Simulation summary

Calculations on one NO molecule in densified a-SiO2 (at one cell's bottleneck, in a ring of 10 Si and 10 O atoms, centred 2.04 Å from the nearest atom of the undisturbed glass, closest contact N to O 2.23 Å) with transition-state theory on r²SCAN+rVV10 (remark: not checked against measurements; the glass is a bond-switching model; the search can miss sites where the gas takes an electron or reacts; uncertain by an order of magnitude or more; a real film may be far more permeable) yield a log10 of the permeability in mol/(m s Pa) (that cell's, dilute gas, 25 °C) of -41.7, a log10 of the permeability in mol/(m s Pa) (that cell's, dilute gas, 200 °C) of -32.1, a log10 of the permeability in mol/(m s Pa) (that cell's, dilute gas, 400 °C) of -27.2 and a log10 of the permeability in mol/(m s Pa) (that cell's, dilute gas, 900 °C) of -22.1.

With PBEsol ΔSCF on r²SCAN+rVV10 geometries, we obtain for a C atom (bonded to 2 H, O and C; one of 4 alike) of intact adsorbed Si(OEt)4 on bare monoclinic-phase ZrO2 (-111) substrate (surface concentration Γ = 0.75 nm⁻²) (remark: its lab check passed, but had no case like this) a core-level C 1s binding energy (from the vacuum level of the adsorbate-free surface, calibrated to one measured line) of 291.62 eV.

Calculations on B migration by the interstitial mechanism in VC (Fm-3m) with PBEsol on rescaled r²SCAN geometries (remark: not checked against measurements; run without spin, though r2SCAN would give the crystal moments) yield a migration barrier for diffusion in three dimensions (without zero-point energy) of 2.51 eV and a migration barrier for diffusion in three dimensions (with zero-point energy from r2SCAN) of 2.51 eV.

With harmonic transition-state theory on optB88-vdW//rev-vdW-DF2, we obtain for the reaction H2O2* → OOH* + H* on Ir(111) precovered with 2.9 CH2CHCH2 per nm² (1.03 nm² cell) (remark: the same calculation in rev-vdW-DF2 missed its lab check on clean surfaces' barriers) a log10 of the forward rate constant in s⁻¹ (200 °C) of 7.5, a log10 of the forward rate constant in s⁻¹ (300 °C) of 8.2 and a log10 of the forward rate constant in s⁻¹ (400 °C) of 8.8.

With HISS, we obtain for C on O's site with added H near the interface of amorphous Al2O3 on bixbyite In2O3(001) (6.2 Å into the bixbyite In2O3 from interface 1) (remark: one site in one model; a metastable level in HSE06; the same calculation in HSE06 missed its lab check) a transition level above valence band of bixbyite In2O3 (+2/+1) of 2.81 eV, a transition level above valence band of bixbyite In2O3 (+1/0) of 3.18 eV and a transition level above valence band of bixbyite In2O3 (0/-1) of 2.84 eV.

Calculations on the 15 O atoms (those within 4 Å of the defect) at an O vacancy holding one H (charge -1; as H on metal; the missing O was bonded to 1 In and 2 Ga; nearest metals Ga at 1.8 Å, In at 2.1 Å, Ga at 2.1 Å, Ga at 3.4 Å and Ga at 3.6 Å) in amorphous In-Ga oxide (In:Ga = 1:5) with r2SCAN meta-GGA (remark: not checked against measurements; a learned potential made the glass; metals trap two of the electrons, and in HSE06 such forms are almost never as stable as charge +1; without the cell's charged background, about 0.2 eV higher per unit of positive charge) yield a mean initial-state O 1s binding-energy shift (relative to the same atoms without the defect) of -0.06 eV.

With r2SCAN meta-GGA, we obtain for orthorhombic Cu3Sn (Pmmn, No. 59) (D0a, b < c < a, (010)[100] shear, other stress components relaxed) a strain normal to the plane (at 19.2% shear strain) of 4.9 % and a strain normal to the plane (at 21% shear strain) of 5.6 %.

Calculations on fluorine substituting for oxygen in amorphous indium gallium oxide with In:Ga = 1:1 (q = +1, Ga–F–In bridging fluoride, 1.92 Å to Ga and 2.19 Å to In) with r2SCAN meta-GGA (remark: a learned potential made the glass) yield a highest harmonic wavenumber of the defect's atoms, with the host held of 443 cm-1 and a Bader charge of that F of -0.80 e.

Calculations on the gas-phase reaction Ru(cymene) + C6H5OH → RuH(OC6H5)(cymene) (second reactant: a molecular model of a phenolic hydroxyl; surface modeled: an oxidised carbon mask, or a resist; cymene: p-cymene) with ωB97M-V//ωB97X-D3(BJ) (ωB97X-V for some structures) (remark: not checked against measurements; another of the model's groups binds in the highest saddle, which may lie too low) yield an activation enthalpy at 298 K (from separated reactants, triplet path) of 5.9 kJ/mol.

Calculations on Ge-Ge bond oxidation by ClO⁻ in water (Ge cluster model Ge(OH)3-GeH3) (extra explicit H2O: 3, etchant: 1 mol/L, mechanism: one-step oxidation) with r²SCAN-D4/SMD//B3LYP-D4 (remark: this method missed its lab check; only the oxidant's O transfer was searched, and its Cl transfer may be much faster; ωB97M-V's barriers for Ge and SiGe are far above those from measured etch rates) yield a Gibbs energy barrier at 25 °C (largest rise from the reactants or any minimum reached first) of 36.9 kJ/mol and a log10 of the Eyring rate per bond in s⁻¹ (25 °C, 1 mol/L of etchant) of 6.3.

Calculations on the gas-phase protolysis PtH(CH3)(CO)2 + H2 → PtH2(CO)2 + CH4 with CCSD(T)//ωB97X-D3(BJ) (remark: the same calculation in ωB97M-V missed its lab check on transition metals' reaction enthalpies) yield a reaction enthalpy at 298 K of -61.1 kJ/mol.

Calculations on a Mo atom (in F4Mo; bonded to 4 F, and to 2 Ta of the surface) of reacted MoF6 (split into F4Mo (on Ta) and 2 × F (on Ta)) on bare Ta(110) (coverage 0.81 per nm²) with r²SCAN ΔSCF on r²SCAN+rVV10 geometries (remark: not checked against measurements; other products may be lower; less sure for a transition metal in a compound) yield a core-level Mo 3d5/2 binding-energy shift (relative to Mo bonded to 6 F in gaseous MoF6, after adding the adsorbate-free surface's work function) of -10.57 eV, an initial-state part of the Mo 3d5/2 shift (relative to Mo bonded to 6 F in gaseous MoF6, after adding the adsorbate-free surface's work function) of -5.98 eV and a final-state (screening) part of the Mo 3d5/2 shift (relative to Mo bonded to 6 F in gaseous MoF6, after adding the adsorbate-free surface's work function) of -4.59 eV.

Calculations on the gas-phase ion-pair formation e⁻ + ZrCl3(NiPr2) → ZrCl2(NiPr2)⁺ (rearranged) + Cl⁻ + e⁻ with r²SCAN-D4//ωB97X-D3(BJ) (remark: not checked against measurements) yield a thermochemical threshold energy at 0 K of 7.78 eV.

Calculations on the S_Si–Pt_Si complex in diamond cubic Si (charge -2, C1 symmetry, local vibrational mode: the highest of 2, an asymmetric Si-S-Si stretch) with r2SCAN meta-GGA yield an isotope shift of the harmonic wavenumber (³⁴S in place of ³²S at the defect's S) of -8.7 cm-1.

Calculations on a free-standing 0.77 nm diameter [110] nanowire of Os2Al3 (I4/mmm) (15 atoms per repeat, as Al9Os6) with r2SCAN meta-GGA (remark: not checked against measurements; magnetic here, unlike the bulk, perhaps spuriously) yield an excess energy over the bulk crystal (0 K) of 1.099 eV/atom and an excess energy per nominal surface area (0 K) of 2.48 J/m².

Calculations on TaCl5/m-HfO2(001) (clean surface) (adsorbed as the whole molecule, 0.95 per square nanometre) with r²SCAN+rVV10 (remark: not checked against measurements; the surface is metastable, as it has a lower form; at best metastable, as a reacted form is lower in r2SCAN+rVV10) yield an adsorption energy (negative if bound) of -3.53 eV.

Calculations on an Al atom (bonded to 1 H at 1.56 Å and 3 O at 1.72 to 1.83 Å; bonded to the added H; 0.5 Å into the amorphous SiO2 from the interface) at interstitial H (charge -1; 1.4 Å into the amorphous SiO2 from the interface) in a stack of Al2O3 on SiO2 (both amorphous) with r²SCAN ΔSCF on HSE06 geometries (remark: atoms' shifts narrowly missed their lab check; one small model of the interface; the frozen core made Al's shifts 12% off in test molecules; includes this model's interface dipole; not converged with the cell's size) yield a core-level Al 2p binding-energy shift (relative to the mean line inside the amorphous Al2O3 without the defect) of -1.38 eV.

With transition-state theory on RPBE//r²SCAN+rVV10, we obtain for the etch step (*Ge)(*Si)(*SiH)GeF + HF(g) + H2O(g) → (*Ge)(*Si)GeF2 + *SiH2 + H2O(g) (HF breaking the Ge-Si dimer bond, with H2O as the proton's relay) on (100) surface of Si0.5Ge0.5 in the 2×1 reconstruction with one H at each end of every dimer (Ge bound before reaction to one F (1.77 Å), two Si (2.40 and 2.46 Å) and another Ge (2.44 Å), of which the 2.46 Å bond breaks, 1.22 nm² in-plane cell) (remark: r2SCAN+rVV10 missed its lab check on barriers; one random arrangement of the alloy) a log10 of the rate constant of crossing the barrier in s⁻¹ (from the adsorbed state, 25 °C) of -16.0, a log10 of the rate constant of crossing the barrier in s⁻¹ (from the adsorbed state, 250 °C) of -4.0 and a log10 of the rate constant of crossing the barrier in s⁻¹ (from the adsorbed state, 600 °C) of 2.4.

With r²SCAN+rVV10, we obtain for the band of the Hf-Cl stretch of Cl bonded to Hf (the lower in wavenumber of 2 such; one mode per cell) at the reacting site after the step HfCl4 → HfCl3* + Cl* on bare In2O3(111) (bixbyite, Ia-3) (1.8 nm² per periodic cell) (remark: such values missed their lab check in r2SCAN+rVV10; the product may have lower forms) a harmonic wavenumber of 345 cm-1.

With HSE06 hybrid DFT, we obtain for the point defect B_i in monoclinic BiSbTe3 (P2/m, No. 10) (alloy with an ordered atomic arrangement) (remark: an unsure finite-size correction; a charge may not be stable; a lower state may be missing; spin-orbit coupling matters here, and is left out; this method missed its lab check) a transition level above valence band (+3/+1) of 0.29 eV and a transition level below conduction band (+3/+1) of 0.35 eV.

Calculations on the gas-phase protolysis TiBr3F + HF → TiBr2F2 + HBr with transition-state theory with Eckart tunneling on r²SCAN-D4//ωB97X-D3(BJ) (remark: the same calculation in ωB97M-V missed its lab check on rates) yield a log10 of the rate constant in cm³ molecule⁻¹ s⁻¹ (100 °C, high-pressure limit) of -15.5, a log10 of the rate constant in cm³ molecule⁻¹ s⁻¹ (200 °C, high-pressure limit) of -15.0, a log10 of the rate constant in cm³ molecule⁻¹ s⁻¹ (300 °C, high-pressure limit) of -14.6 and a log10 of the rate constant in cm³ molecule⁻¹ s⁻¹ (400 °C, high-pressure limit) of -14.3.

With r²SCAN+rVV10, we obtain for an S atom (bonded to H and C, and to Ti of the surface) of intact adsorbed MeSH on (001)-oriented anatase TiO2 after surface hydroxylation (4.7 × 10¹⁴ terminal OH groups/cm²) (surface concentration Γ = 0.78 nm⁻²) (remark: the real surface's full reconstruction is left out) a bond length S-H of 1.34 Å, a bond length S-C of 1.81 Å, a bond length S-Ti (to the surface) of 2.71 Å and a height above the adsorbate-free surface's top heavy atom of 1.1 Å.

Calculations on Co migration by the vacancy mechanism in Al (Fm-3m) (on Al's site, paired with a vacancy of Al) with RPBE on r²SCAN geometries (remark: not checked against measurements) yield a migration barrier (in all three dimensions) of 1.28 eV, a top of the highest hop in which the guest moves (above the lowest guest-vacancy pair) of 1.28 eV and a solute-vacancy binding energy (positive if they attract) of -0.01 eV.

Calculations on Ge-H bond oxidation by H2SO5 in water (SiGe cluster model Ge(SiH3)3-H) (3 extra waters included explicitly, relative to the preassociated etchant at 1 M, single-step oxidation path) with LC-ωPBE-D3(BJ)/SMD//B3LYP-D4 (remark: this method missed its lab check) yield a Gibbs energy of the reactant complex relative to the separated reactants (25 °C) of 34.2 kJ/mol, a Gibbs energy of the transition state relative to the separated reactants (Ge-O forms, H-O forms, Ge-H breaks, O-O breaks and 2 H transfers, 25 °C) of 138.5 kJ/mol and a Gibbs energy of the product complex relative to the separated reactants (25 °C) of -368.0 kJ/mol.

With rev-vdW-DF2, we obtain for a bilayer of GaSe-type GaInS2 (S-In-Ga-S from the bottom) on ZrS2 in AbC AbbA stacking (stacking order: bottom → top, anions: uppercase, in-plane lattices: strained to match) (remark: not checked against measurements) an interlayer spacing between the facing atomic planes of 2.935 Å, an electrostatic potential step (vacuum above minus below) of 378.4 mV, an interlayer shear mode of rigid layers of 18.1 cm-1 and an interlayer breathing mode of rigid layers of 34.4 cm-1.

Calculations on a free-standing ZrO2 slab (parent phase: polar orthorhombic Pca21, orientation: (111), cation layers: 6) (polar axis c, 1 OH⁻ on the positive face and 1 H⁺ on the negative face, with 2 Al for Zr and 1 O vacancy per 46 Å² cell, dopants in the middle layers) with PBEsol on r²SCAN+rVV10 geometries (remark: not checked against measurements) yield a solution energy (taking up corundum and giving off monoclinic ZrO2) of 1.186 eV per Al.

With rev-vdW-DF2, we obtain for an ordered monolayer of the carboxylic acid C13H26O2 (R-COOH → RCOO* + ½ H2, R = dodecyl) on unpassivated θ-TaN(0001), Ta-terminated (5.38 molecules/nm², 2 per cell) (remark: a carboxylate has bent over, and binds through its carbon too) a number of gauche bonds in the tails of 0 per cell, a mean number of bonds to the surface of 3.5 per molecule, a mean bond length from the molecule's O to the surface's Ta of 2.03 Å and a mean bond length from the molecule's C to the surface's Ta of 2.45 Å.

With LAK on r²SCAN geometries, we obtain for a Zn atom (bonded to 4 O; 2.76 Å from the defect) at interstitial H (charge -1; as a hydroxyl; nearest metals Zn at 2.3 Å, Zn at 2.4 Å, Zn at 2.5 Å, In at 2.5 Å and Zn at 2.8 Å) in non-crystalline In–Ga–Zn oxide with [In]:[Ga]:[Zn] = 5:1:6 (remark: such values missed their lab check; a learned potential made the glass; it may ionize in a larger cell; metals trap two of the electrons, and in HSE06 such forms are almost never as stable as charge +1) a quadrupole coupling C_Q of ⁶⁷Zn of -15.0 MHz.

Calculations on a Br atom (in Br2Si; bonded to Si, and to Ti of the surface; one of 2 alike) of reacted SiBr4 (split into Br2Si (on Si and Ti) and 2 × Br (on Ti)) on bare TiSi2 (001) substrate (C54 phase) (surface concentration Γ = 0.64 nm⁻²) with PBEsol ΔSCF on r²SCAN+rVV10 geometries (remark: its lab check passed, but had no case like this; the thin slab distorts; the surface is metastable, as it has a lower form; other products may be lower) yield a core-level Br 3d5/2 binding energy (from the Fermi level, calibrated to one measured line) of 69.53 eV.

Calculations on the V_C–O_C complex in cubic C (Fd-3m, No. 227) (net spin moment: 1 μB for charge +1, 2 μB for charge 0) with DD-r²SCAN (remark: may be a broken-symmetry spin state) yield a mass-weighted displacement ΔQ between the charge states (+1/0) of 0.36 amu^½ Å and a largest displacement of an atom between the charge states (+1/0) of 0.05 Å.

With PBE0-D3(BJ)/SMD//B3LYP-D4, we obtain for the aqueous cleavage of the Si-C bond of SiF3-CH=CH2 (a cluster model of a low-k film, as made or after a plasma) by HF (explicit solvation by 3 further H2O, 1 mol dm⁻³ etchant, by an associative mechanism) (remark: this method missed its lab check; the change with temperature is unreliable) a log10 of the Eyring rate per bond in s⁻¹ (80 °C, 1 mol/L of etchant) of -3.8.

With HSE06 hybrid DFT, we obtain for the point defect Al_B in h-BN (at the measured lattice, charge -1, spin 1/2, about Cs symmetry, nucleus: N with 3 B at 1.43 to 1.49 Å, 1.49 Å from the atom with the most spin, mean of 2 alike) (remark: this charge is never the stable one) a net p spin on the atom (in its PAW sphere) of 0.021 electrons.